Simulation summary

Formula & Functional & Remark & Adsorption free energy in the harmonic approximation at 200 °C and 10 Pa [eV] & Adsorption free energy in the harmonic approximation at 300 °C and 10 Pa [eV] & Adsorption free energy in the harmonic approximation at 400 °C and 10 Pa [eV] \\
\hline
MoOF4 adsorbed on Mo(111) & rev-vdW-DF2 & this method missed its lab check on binding energies; some starts fell apart, so it may be short-lived & -3.30 & -3.03 & -2.75 \\
SiH2Cl2 adsorbed on Cu(111) & rev-vdW-DF2 & this method missed its lab check on binding energies & 0.73 & 0.98 & 1.23 \\
cyclo[CH₂CH₂CH₂CH₂CH₂CH₂] on Ru/Si-terminated RuSi(110) in the CsCl structure type & rev-vdW-DF2 & this method missed its lab check on binding energies & 0.55 & 0.78 & 1.01 \\
AlHCl₂ adsorbed on the (110) facet of Al₃Ti with Al as the terminating layer & r2SCAN+rVV10//rev-vdW-DF2 & the same calculation in rev-vdW-DF2 missed its lab check on binding energies & -0.82 & -0.56 & -0.30 \\